Simulation summary

YNi$_{3}$Rh$_{2}$ [Cmmm, no. 65] was studied in DFT (r2SCAN), where its incompressibility equals 184 GPa.
Sr$_{4}$Ta$_{2}$O$_{9}$ [P2$_{1}$/c, no. 14] was studied in DFT (r2SCAN), where its energy spacing of the two uppermost valence bands equals 0.00 eV.
double perovskite Cs$_{2}$KScCl$_{6}$ was studied in r²SCAN+rVV10, where its linear pressure coefficient of E$_{g}$ equals 42.9 meV/GPa, its theoretical band gap volume deformation potential equals -0.98 eV, its theoretical volume deformation potential of the minimum direct band gap equals -1.01 eV and its K equals 22.9 GPa.
Within r²SCAN+U, BaLaCrO4 [I4mm] is found to have a valence-band hole effective mass within the ab plane of 3.8 m_0.
Within DFT (r2SCAN), Cd$_{4}$BeS$_{5}$ [I$\bar{4}$, no. 82] is found to have a conduction-band effective mass of 0.21 m_0.
Within DFT (r2SCAN), the 193Ir nuclear gamma resonance (NGR) spectrum of NiIr$_{2}$Ge$_{4}$ [C2/m, no. 12] is found to have a chemical isomer shift of Ir relative to iridium metal of -0.14 mm/s.
Within r²SCAN+rVV10, Fr$_{2}$YInI$_{6}$ [Fm$\bar{3}$m, no. 225] is found to have a mean Bader atomic volume of francium of 51.8 Å³, a mean Bader atomic volume of yttrium of 15.6 Å³, a mean Bader atomic volume of indium of 27.6 Å³ and a mean Bader atomic volume of iodine of 55.9 Å³.
Within r²SCAN+U+rVV10, In$_{3}$CrCl$_{6}$ [R$\bar{3}$c, no. 167] is found to have a density of states effective mass for electrons of 2.8 m_0, a conduction band effective density of states N$_{c}$ at 300 K of 1.2e+20 per cm³, a spacing of the two lowest conduction bands in the spin channel of the CBM of 0.00 eV, a ΔE from CBM to opposite-spin CBM of 1.17 eV, a valence-band hole effective mass of 0.99 m_0 and a hole density-of-states effective mass of 2.2 m_0.